DFT results

Within r2SCAN, Hf2RuRh in Fm-3m (on the lattice of Ti2RuRh) is found to have an average nearest-neighbor distance ⟨d<sub>NN</sub>⟩ of 2.666 Å and an average distance from the Hf site to its 8 nearest neighbors of 2.666 Å.
Within r2SCAN, hexagonal KGaO<sub>2</sub> in P6<sub>3</sub>/mmc, no. 194 (on the lattice of KScO2) is found to have an average nearest-neighbor distance ⟨d<sub>NN</sub>⟩ of 2.273 Å and an average distance from the Ga site to its 6 nearest neighbors of 2.112 Å.
Within r2SCAN, AgCd2InS4 in I-42m (on the lattice of AgZn2InS4) is found to have an average nearest-neighbor distance ⟨d<sub>NN</sub>⟩ of 2.410 Å and an average distance from the Cd site to its 4 nearest neighbors of 2.437 Å.
tetragonal Ba<sub>2</sub>IrH<sub>5</sub> in I4mm, no. 107 was studied in r2SCAN, where its average nearest-neighbor distance ⟨d<sub>NN</sub>⟩ equals 1.986 Å, its lattice constant a equals 5.628 Å, its c lattice constant equals 8.256 Å and its average distance from the Ba site to its 10 nearest neighbors equals 2.871 Å.